When the gas-phase ligand-exchange reaction Ta(CH₃)₃Cl₂ + GeH₄ → TaH(CH₃)₂Cl₂ + GeH₃CH₃ is calculated with transition-state theory with Eckart tunneling on ωB97M-V//ωB97X-D3(BJ) (remark: not checked against measurements), the log₁₀ of the rate coefficient in cm³ molecule⁻¹ s⁻¹ at 100 °C in the high-pressure limit is -35.7, the log₁₀ of the rate coefficient in cm³ molecule⁻¹ s⁻¹ at 200 °C in the high-pressure limit is -31.2, the log₁₀ of the rate coefficient in cm³ molecule⁻¹ s⁻¹ at 300 °C in the high-pressure limit is -28.2 and the log₁₀ of the rate coefficient in cm³ molecule⁻¹ s⁻¹ at 400 °C in the high-pressure limit is -26.1.
We ran transition-state theory with Eckart tunneling on CCSD(T)//ωB97X-D3(BJ) on the gas-phase protolysis Pt(CH3)(NH2)(CO)2 + NH3 → Pt(NH2)2(CO)2 + CH4 (remark: the same calculation in ωB97M-V missed its lab check on rates; its basis overbinds saddles with such heavy atoms, so the barrier is probably too low) and found that its log₁₀ of the rate coefficient in cm³ molecule⁻¹ s⁻¹ at 100 °C in the high-pressure limit is -43.1, its log₁₀ of the rate coefficient in cm³ molecule⁻¹ s⁻¹ at 200 °C in the high-pressure limit is -37.0, its log₁₀ of the rate coefficient in cm³ molecule⁻¹ s⁻¹ at 300 °C in the high-pressure limit is -32.9 and its log₁₀ of the rate coefficient in cm³ molecule⁻¹ s⁻¹ at 400 °C in the high-pressure limit is -30.0.
When the protolytic elimination of CH₄ from W(CH₃)₄(OH)₂ + H₂O to form W(CH₃)₃(OH)₃ in the gas phase is calculated with transition-state theory with Eckart tunneling on PBE0-D3(BJ)//ωB97X-D3(BJ) (remark: the same calculation in ωB97M-V missed its lab check on rates), the log₁₀ of the rate coefficient in cm³ molecule⁻¹ s⁻¹ at 100 °C in the high-pressure limit is -22.1, the log₁₀ of the rate coefficient in cm³ molecule⁻¹ s⁻¹ at 200 °C in the high-pressure limit is -20.5, the log₁₀ of the rate coefficient in cm³ molecule⁻¹ s⁻¹ at 300 °C in the high-pressure limit is -19.4 and the log₁₀ of the rate coefficient in cm³ molecule⁻¹ s⁻¹ at 400 °C in the high-pressure limit is -18.5.
We ran transition-state theory with Eckart tunneling on ωB97M-V//ωB97X-D3(BJ) on the gas-phase addition pathway from OsO₄ + N₂H₄ to OsO₃(NH₂NH)(OH) (remark: not checked against measurements; part of the path wasn't followed, so the barrier may be higher; may be far slower at low pressure) and found that its log₁₀ of the rate coefficient in cm³ molecule⁻¹ s⁻¹ at 100 °C in the high-pressure limit is -28.7, its log₁₀ of the rate coefficient in cm³ molecule⁻¹ s⁻¹ at 200 °C in the high-pressure limit is -25.6, its log₁₀ of the rate coefficient in cm³ molecule⁻¹ s⁻¹ at 300 °C in the high-pressure limit is -23.4 and its log₁₀ of the rate coefficient in cm³ molecule⁻¹ s⁻¹ at 400 °C in the high-pressure limit is -21.9.
We ran transition-state theory with Eckart tunneling on PBE0-D3(BJ)//ωB97X-D3(BJ) on the gas-phase ligand-transfer reaction leading from TaBr₅ + Al(N(CH₃)₂)3 to Ta(N(CH₃)₂)Br₄ + Al(N(CH₃)₂)2Br (remark: not checked against measurements; in ωB97M-V at 300 °C it's limited by collisions, so only an upper bound; overstated, as the saddle lies below the reactants) and found that its log₁₀ of the rate coefficient in cm³ molecule⁻¹ s⁻¹ at 100 °C in the high-pressure limit is -9.7, its log₁₀ of the rate coefficient in cm³ molecule⁻¹ s⁻¹ at 200 °C in the high-pressure limit is -9.7, its log₁₀ of the rate coefficient in cm³ molecule⁻¹ s⁻¹ at 300 °C in the high-pressure limit is -9.6 and its log₁₀ of the rate coefficient in cm³ molecule⁻¹ s⁻¹ at 400 °C in the high-pressure limit is -9.9.
We ran transition-state theory with Eckart tunneling on r²SCAN-D4//ωB97X-D3(BJ) on the gas-phase protolysis W((CH3)3CN)2(N(CH3)2)2 + N2H4 → W((CH3)3CN)2(N(CH3)2)(NH2NH) + HN(CH3)2 (remark: the same calculation in ωB97M-V missed its lab check on rates) and found that its log₁₀ of the rate coefficient in cm³ molecule⁻¹ s⁻¹ at 100 °C in the high-pressure limit is -19.8, its log₁₀ of the rate coefficient in cm³ molecule⁻¹ s⁻¹ at 200 °C in the high-pressure limit is -19.0, its log₁₀ of the rate coefficient in cm³ molecule⁻¹ s⁻¹ at 300 °C in the high-pressure limit is -18.3 and its log₁₀ of the rate coefficient in cm³ molecule⁻¹ s⁻¹ at 400 °C in the high-pressure limit is -17.9.
We ran transition-state theory with Eckart tunneling on PBE0-D3(BJ)//ωB97X-D3(BJ) on the protolytic elimination of HF from SiF₂I₂ + HI to form SiFI₃ in the gas phase (remark: the same calculation in ωB97M-V missed its lab check on rates) and found that its log₁₀ of the rate coefficient in cm³ molecule⁻¹ s⁻¹ at 100 °C in the high-pressure limit is -36.0, its log₁₀ of the rate coefficient in cm³ molecule⁻¹ s⁻¹ at 200 °C in the high-pressure limit is -31.3, its log₁₀ of the rate coefficient in cm³ molecule⁻¹ s⁻¹ at 300 °C in the high-pressure limit is -28.3 and its log₁₀ of the rate coefficient in cm³ molecule⁻¹ s⁻¹ at 400 °C in the high-pressure limit is -26.1.
When the gas-phase abstraction NbH3Cp2 + NH2 → NbH2Cp2 + NH3 is calculated with transition-state theory with Eckart tunneling on PW6B95-D3(BJ)//ωB97X-D3(BJ) (remark: not checked against measurements; overstated, as the saddle lies below the reactants), the log₁₀ of the rate coefficient in cm³ molecule⁻¹ s⁻¹ at 100 °C in the high-pressure limit is -11.0, the log₁₀ of the rate coefficient in cm³ molecule⁻¹ s⁻¹ at 200 °C in the high-pressure limit is -11.3, the log₁₀ of the rate coefficient in cm³ molecule⁻¹ s⁻¹ at 300 °C in the high-pressure limit is -11.5 and the log₁₀ of the rate coefficient in cm³ molecule⁻¹ s⁻¹ at 400 °C in the high-pressure limit is -11.6.
We ran transition-state theory with Eckart tunneling on PW6B95-D3(BJ)//ωB97X-D3(BJ) on the gas-phase protolysis Al(C2H5)2F + HF → Al(C2H5)F2 + C2H6 (remark: the same calculation in ωB97M-V missed its lab check on rates; overstated, as the saddle lies below the reactants) and found that its log₁₀ of the rate coefficient in cm³ molecule⁻¹ s⁻¹ at 100 °C in the high-pressure limit is -10.7, its log₁₀ of the rate coefficient in cm³ molecule⁻¹ s⁻¹ at 200 °C in the high-pressure limit is -11.2, its log₁₀ of the rate coefficient in cm³ molecule⁻¹ s⁻¹ at 300 °C in the high-pressure limit is -11.6 and its log₁₀ of the rate coefficient in cm³ molecule⁻¹ s⁻¹ at 400 °C in the high-pressure limit is -11.8.
When the gas-phase ligand exchange MoO(CH3)2Cl2 + Al(CH3)3 → MoO(CH3)3Cl + Al(CH3)2Cl is calculated with transition-state theory with Eckart tunneling on PBE0-D3(BJ)//ωB97X-D3(BJ) (ωB97X-V for some structures) (remark: not checked against measurements; overstated, as the saddle lies below the reactants), the log₁₀ of the rate coefficient in cm³ molecule⁻¹ s⁻¹ at 100 °C in the high-pressure limit is -12.8, the log₁₀ of the rate coefficient in cm³ molecule⁻¹ s⁻¹ at 200 °C in the high-pressure limit is -13.4, the log₁₀ of the rate coefficient in cm³ molecule⁻¹ s⁻¹ at 300 °C in the high-pressure limit is -13.8 and the log₁₀ of the rate coefficient in cm³ molecule⁻¹ s⁻¹ at 400 °C in the high-pressure limit is -14.1.
When the gas-phase abstraction Mo((CH3)3CN)2Cl2 + H → Mo(CH3C(CH2)(CH3)N)((CH3)3CN)Cl2 + H2 is calculated with transition-state theory with Eckart tunneling on PBE0-D3(BJ)//ωB97X-D3(BJ) (remark: not checked against measurements), the log₁₀ of the rate coefficient in cm³ molecule⁻¹ s⁻¹ at 100 °C in the high-pressure limit is -14.7, the log₁₀ of the rate coefficient in cm³ molecule⁻¹ s⁻¹ at 200 °C in the high-pressure limit is -13.9, the log₁₀ of the rate coefficient in cm³ molecule⁻¹ s⁻¹ at 300 °C in the high-pressure limit is -13.3 and the log₁₀ of the rate coefficient in cm³ molecule⁻¹ s⁻¹ at 400 °C in the high-pressure limit is -12.8.
When the protolytic elimination of HCl from MoO(NH₂)₂Cl₂ + NH₃ to form MoO(NH₂)₃Cl in the gas phase is calculated with transition-state theory with Eckart tunneling on PW6B95-D3(BJ)//ωB97X-D3(BJ) (remark: the same calculation in ωB97M-V missed its lab check on rates; a lower saddle may exist), the log₁₀ of the rate coefficient in cm³ molecule⁻¹ s⁻¹ at 100 °C in the high-pressure limit is -20.7, the log₁₀ of the rate coefficient in cm³ molecule⁻¹ s⁻¹ at 200 °C in the high-pressure limit is -19.3, the log₁₀ of the rate coefficient in cm³ molecule⁻¹ s⁻¹ at 300 °C in the high-pressure limit is -18.3 and the log₁₀ of the rate coefficient in cm³ molecule⁻¹ s⁻¹ at 400 °C in the high-pressure limit is -17.7.
When the gas-phase ligand exchange WO2Cl2 + GeH4 → WH(O)2Cl + GeH3Cl is calculated with transition-state theory with Eckart tunneling on ωB97M-V//ωB97X-D3(BJ) (remark: not checked against measurements), the log₁₀ of the rate coefficient in cm³ molecule⁻¹ s⁻¹ at 100 °C in the high-pressure limit is -30.3, the log₁₀ of the rate coefficient in cm³ molecule⁻¹ s⁻¹ at 200 °C in the high-pressure limit is -26.7, the log₁₀ of the rate coefficient in cm³ molecule⁻¹ s⁻¹ at 300 °C in the high-pressure limit is -24.3 and the log₁₀ of the rate coefficient in cm³ molecule⁻¹ s⁻¹ at 400 °C in the high-pressure limit is -22.6.
We ran transition-state theory with Eckart tunneling on PW6B95-D3(BJ)//ωB97X-D3(BJ) on the gas-phase oxidative addition MoHCp(CO)2 + H2 → MoH3Cp(CO)2 (remark: the same calculation in ωB97M-V missed its lab check on rates; in ωB97M-V at 300 °C it's limited by collisions, so only an upper bound; overstated, as the saddle lies below the reactants; may be far slower at low pressure) and found that its log₁₀ of the rate coefficient in cm³ molecule⁻¹ s⁻¹ at 100 °C in the high-pressure limit is -8.8, its log₁₀ of the rate coefficient in cm³ molecule⁻¹ s⁻¹ at 200 °C in the high-pressure limit is -8.8, its log₁₀ of the rate coefficient in cm³ molecule⁻¹ s⁻¹ at 300 °C in the high-pressure limit is -8.7 and its log₁₀ of the rate coefficient in cm³ molecule⁻¹ s⁻¹ at 400 °C in the high-pressure limit is -8.7.
We ran transition-state theory with Eckart tunneling on PBE0-D3(BJ)//ωB97X-D3(BJ) on the gas-phase silylation SiH(N(CH3)2)3 + Si2H6 → CH3N(CH3)SiH(SiH3)N(CH3)CH3 + SiH3N(CH3)2 (remark: not checked against measurements) and found that its log₁₀ of the rate coefficient in cm³ molecule⁻¹ s⁻¹ at 100 °C in the high-pressure limit is -39.0, its log₁₀ of the rate coefficient in cm³ molecule⁻¹ s⁻¹ at 200 °C in the high-pressure limit is -34.2, its log₁₀ of the rate coefficient in cm³ molecule⁻¹ s⁻¹ at 300 °C in the high-pressure limit is -31.0 and its log₁₀ of the rate coefficient in cm³ molecule⁻¹ s⁻¹ at 400 °C in the high-pressure limit is -28.7.
We ran transition-state theory with Eckart tunneling on PW6B95-D3(BJ)//ωB97X-D3(BJ) on the protolytic elimination of CH₄ from BCl(CH₃)₂ + HCl to form BCl₂CH₃ in the gas phase (remark: the same calculation in ωB97M-V missed its lab check on rates) and found that its log₁₀ of the rate coefficient in cm³ molecule⁻¹ s⁻¹ at 100 °C in the high-pressure limit is -28.2, its log₁₀ of the rate coefficient in cm³ molecule⁻¹ s⁻¹ at 200 °C in the high-pressure limit is -25.1, its log₁₀ of the rate coefficient in cm³ molecule⁻¹ s⁻¹ at 300 °C in the high-pressure limit is -23.0 and its log₁₀ of the rate coefficient in cm³ molecule⁻¹ s⁻¹ at 400 °C in the high-pressure limit is -21.5.
We ran transition-state theory with Eckart tunneling on ωB97M-V//ωB97X-D3(BJ) on the gas-phase protolysis Ta(OH)2I3 + H2O → Ta(OH)3I2 + HI (remark: this method missed its lab check on rates; overstated, as the saddle lies below the reactants) and found that its log₁₀ of the rate coefficient in cm³ molecule⁻¹ s⁻¹ at 100 °C in the high-pressure limit is -13.1, its log₁₀ of the rate coefficient in cm³ molecule⁻¹ s⁻¹ at 200 °C in the high-pressure limit is -13.3, its log₁₀ of the rate coefficient in cm³ molecule⁻¹ s⁻¹ at 300 °C in the high-pressure limit is -13.4 and its log₁₀ of the rate coefficient in cm³ molecule⁻¹ s⁻¹ at 400 °C in the high-pressure limit is -13.5.
When MoCl₄ + Cl₂ → MoCl₆ (gas phase, oxidative addition) is calculated with transition-state theory with Eckart tunneling on PBE0-D3(BJ)//ωB97X-D3(BJ) (remark: the same calculation in ωB97M-V missed its lab check on rates; needs a change of spin, so may be far slower; may be far slower at low pressure; a path in another spin may be far faster), the log₁₀ k∞ at 100 °C (triplet PES, k∞ in cm³ molec⁻¹ s⁻¹) is -22.9, the log₁₀ k∞ at 200 °C (triplet PES, k∞ in cm³ molec⁻¹ s⁻¹) is -20.9, the log₁₀ k∞ at 300 °C (triplet PES, k∞ in cm³ molec⁻¹ s⁻¹) is -19.5 and the log₁₀ k∞ at 400 °C (triplet PES, k∞ in cm³ molec⁻¹ s⁻¹) is -18.5.
When the gas-phase ligand exchange TaI5 + SiH(CH3)3 → TaHI4 + SiI(CH3)3 is calculated with transition-state theory with Eckart tunneling on PW6B95-D3(BJ)//ωB97X-D3(BJ) (remark: not checked against measurements), the log₁₀ of the rate coefficient in cm³ molecule⁻¹ s⁻¹ at 100 °C in the high-pressure limit is -20.3, the log₁₀ of the rate coefficient in cm³ molecule⁻¹ s⁻¹ at 200 °C in the high-pressure limit is -19.3, the log₁₀ of the rate coefficient in cm³ molecule⁻¹ s⁻¹ at 300 °C in the high-pressure limit is -18.6 and the log₁₀ of the rate coefficient in cm³ molecule⁻¹ s⁻¹ at 400 °C in the high-pressure limit is -18.0.
When the gas-phase ligand-exchange reaction BCl₂CH₃ + Al(CH₃)₃ → BCl(CH₃)₂ + Al(CH₃)₂Cl is calculated with transition-state theory with Eckart tunneling on PW6B95-D3(BJ)//ωB97X-D3(BJ) (remark: not checked against measurements; overstated, as the saddle lies below the reactants), the log₁₀ of the rate coefficient in cm³ molecule⁻¹ s⁻¹ at 100 °C in the high-pressure limit is -14.5, the log₁₀ of the rate coefficient in cm³ molecule⁻¹ s⁻¹ at 200 °C in the high-pressure limit is -14.5, the log₁₀ of the rate coefficient in cm³ molecule⁻¹ s⁻¹ at 300 °C in the high-pressure limit is -14.5 and the log₁₀ of the rate coefficient in cm³ molecule⁻¹ s⁻¹ at 400 °C in the high-pressure limit is -14.5.
When the gas-phase oxidative addition Ir(hfac)(CO) + CH₃CH₂I → Ir(C₂H₅)(hfac)I(CO) (hfac: hexafluoroacetylacetonate) is calculated with transition-state theory with Eckart tunneling on PBE0-D3(BJ)//ωB97X-D3(BJ) (remark: the same calculation in ωB97M-V missed its lab check on rates; overstated, as the saddle lies below the reactants; may be far slower at low pressure; backside and radical paths weren't searched), the log₁₀ of the rate coefficient in cm³ molecule⁻¹ s⁻¹ at 100 °C in the high-pressure limit is -9.7, the log₁₀ of the rate coefficient in cm³ molecule⁻¹ s⁻¹ at 200 °C in the high-pressure limit is -9.6, the log₁₀ of the rate coefficient in cm³ molecule⁻¹ s⁻¹ at 300 °C in the high-pressure limit is -9.7 and the log₁₀ of the rate coefficient in cm³ molecule⁻¹ s⁻¹ at 400 °C in the high-pressure limit is -10.0.
When the protolytic elimination of HCl from MoOCl₄ + HBr to form MoOBrCl₃ in the gas phase is calculated with transition-state theory with Eckart tunneling on ωB97M-V//ωB97X-D3(BJ) (remark: this method missed its lab check on rates), the log₁₀ of the rate coefficient in cm³ molecule⁻¹ s⁻¹ at 100 °C in the high-pressure limit is -19.5, the log₁₀ of the rate coefficient in cm³ molecule⁻¹ s⁻¹ at 200 °C in the high-pressure limit is -18.2, the log₁₀ of the rate coefficient in cm³ molecule⁻¹ s⁻¹ at 300 °C in the high-pressure limit is -17.3 and the log₁₀ of the rate coefficient in cm³ molecule⁻¹ s⁻¹ at 400 °C in the high-pressure limit is -16.6.
When the protolytic elimination of HI from SiH₂FI + HF to form SiH₂F₂ in the gas phase is calculated with transition-state theory with Eckart tunneling on PBE0-D3(BJ)//ωB97X-D3(BJ) (remark: the same calculation in ωB97M-V missed its lab check on rates), the log₁₀ of the rate coefficient in cm³ molecule⁻¹ s⁻¹ at 100 °C in the high-pressure limit is -24.5, the log₁₀ of the rate coefficient in cm³ molecule⁻¹ s⁻¹ at 200 °C in the high-pressure limit is -22.1, the log₁₀ of the rate coefficient in cm³ molecule⁻¹ s⁻¹ at 300 °C in the high-pressure limit is -20.4 and the log₁₀ of the rate coefficient in cm³ molecule⁻¹ s⁻¹ at 400 °C in the high-pressure limit is -19.3.
We ran transition-state theory with Eckart tunneling on ωB97M-V//ωB97X-D3(BJ) on the gas-phase reaction of Ru(cod)(CO)₂ with CH₄ to give RuH(CH₃)(cod)(CO)₂ (cod: 1,5-cyclooctadiene) (remark: this method missed its lab check on rates; may be far slower at low pressure) and found that its log₁₀ of the rate coefficient in cm³ molecule⁻¹ s⁻¹ at 100 °C in the high-pressure limit is -21.2, its log₁₀ of the rate coefficient in cm³ molecule⁻¹ s⁻¹ at 200 °C in the high-pressure limit is -19.6, its log₁₀ of the rate coefficient in cm³ molecule⁻¹ s⁻¹ at 300 °C in the high-pressure limit is -18.5 and its log₁₀ of the rate coefficient in cm³ molecule⁻¹ s⁻¹ at 400 °C in the high-pressure limit is -17.7.